Calculated properties

| crystal | case | theory | remark | result |
|---|---|---|---|---|
| a C vacancy near the interface of SiO2 on the polar faces of 4H-SiC (model 3) | 6.4 Å into the 4H-SiC from interface 1, the Si face, (0001), of 4H-SiC against SiO2, at a site bonded to 4 Si | r2SCAN meta-GGA | one site in one model; shallow levels aren't counted | q(EF = E_VBM), 4H-SiC 2 e; stable charge q for a Fermi energy at the 4H-SiC conduction-band edge -2 e |
| amorphous InGaO_x (In/Ga = 1/2) | Ga atom (neighbours O at 1.81, 1.89 and 1.92 Å; H at 1.54 Å; nearest metal Ga at 2.93 Å; 1.54 Å from the defect) at an O vacancy with two H 3.5 and 4.1 Å away (charge 0; as two H on metals; the missing O was bonded to 1 In and 2 Ga; the metals nearest to the vacant site are Ga at 2.0 Å, In at 2.0 Å, Ga at 2.3 Å, In at 3.0 Å and In at 3.5 Å) | r2SCAN meta-GGA | such values missed their lab check; a learned potential made the glass | C_Q(⁷¹Ga) -22.7 MHz; asymmetry ηQ of the quadrupole coupling tensor 0.81 |
| Si–O bond cleavage in Si(OH)2F-OH via acid hydrolysis with H3O⁺ in water | associative pathway, 3 additional explicit waters, etchant concentration 1 mol/L | PBE0-D3(BJ)/SMD//B3LYP-D4 | this method missed its lab check; probably too high, as the hydronium must stay beside the bond | overall free-energy barrier ΔG‡ (25 °C, largest climb from the reactants or any earlier minimum) 64.3 kJ/mol; log₁₀(k_TST/s⁻¹) per bond (25 °C, [etchant] = 1 M) 1.5 |
| diamond cubic silicon | O–N complex (O_i–N_i), M_tot = 0 μ_B at q = +1, M_tot = 1 μ_B at q = 0 | HSE06 hybrid DFT | one charge is never the lowest (negative U); one vibration describes it poorly; such barriers missed their lab check, and real ones can be far lower | hole capture barrier Eb (classical, CCD, initial charge state q = 0) 0.61 eV |